With DFT (PBEsol), we obtain for a slab cut parallel to the (100) plane of HfO2 (hafnium oxide) (~8 Å thick, outermost O replaced by S) an electron affinity (EA) of 5.1 eV.
Calculations on the (311) face of strontiofluorite (SrF2) (d_slab = 10.6 Å) with HSE06@PBE yield an electron affinity (EA) of 1.3 eV.
With DFT (PBEsol), we obtain for a slab cut parallel to the (110) plane of AlAs (aluminum arsenide) (~14 Å thick, outermost As replaced by Sb) an electron affinity (EA) of 4.5 eV.
With DFT (PBEsol), we obtain for Ge5SSe2Te2 (010) [Cm, monoclinic] (d_slab = 6.0 Å) (remark: doubtful: the cell's symmetry or starting geometry may have kept it from a lower structure) an electron affinity (EA) of 4.4 eV.
Calculations on ordered Sn0.5Ge0.5S (010) [Cm, monoclinic] (d_slab = 5.8 Å) with WC yield an electron affinity (EA) of 3.9 eV.
Calculations on a slab cut parallel to the (11-20) plane of GeTe (film thickness ~8 Å) with rev-vdW-DF2 yield an electron affinity (EA) of 4.3 eV.
Calculations on a 2D sheet of WMoTeSe3 with rev-vdW-DF2 (remark: doubtful) yield an electron affinity (EA) of 3.7 eV.
Calculations on the (110) surface of diamond-cubic Ge [Fd-3m] (10.2 Å film, hydrogen-capped) with DFT (PBEsol) yield an electron affinity (EA) of 3.8 eV.